Calculated properties

| Crystal | Symmetry | Case | Theory | Remark | Result |
|---|---|---|---|---|---|
| 4H-silicon carbide | - | fluorine-gallium pair (F(C)–Ga(Si)), 4H polytype, +2 charge state, C1 symmetry | r2SCAN | - | defect bond length d_F-Si (shortest) 1.860 angstrom; net spin magnetic moment 0 Bohr magnetons |
| diamond cubic silicon | Fd-3m | platinum-fluorine pair (Pt(Si)–F(i)), charge state -1, C1 symmetry, close to Cs | r2SCAN | further local modes may be missing | F-Si bond distance at the defect in the 64-site cell with one k-point 1.639 angstrom; net spin magnetic moment 0 Bohr magnetons |
| α-quartz silica | - | fluorine-fluorine pair (F(O)–F(O)), C1 geometry, q = 0 | r2SCAN | the structure may be metastable in r2SCAN | defect bond length d_F-Si (shortest) 1.573 angstrom; defect bond length d_F-Si (2nd shortest) 1.598 angstrom; net spin magnetic moment 0 Bohr magnetons |